Simulation summary

- amorphous SiO2 surface with OH at an areal density of 4.1 nm⁻², W atom (in F3W; bonded to 3 F, and to 3 O of the surface) of the adsorbed product of the step O-H* + (O)2WF4* → (O)3WF3* + HF (earlier: WF6 binds at O-H and loses F as HF, then the grafted group loses F as HF to another O-H), coverage 0.69 per nm²: r²SCAN+rVV10 (remark: one small patch, and a learned potential made the glass; the surface is metastable, as it has a lower form; the product may have lower forms) shortest bond length W-F 1.84 Å, longest bond length W-F 1.88 Å, shortest bond length W-O (to the surface) 1.88 Å, longest bond length W-O (to the surface) 1.91 Å, height above the adsorbate-free surface's top heavy atom -0.3 Å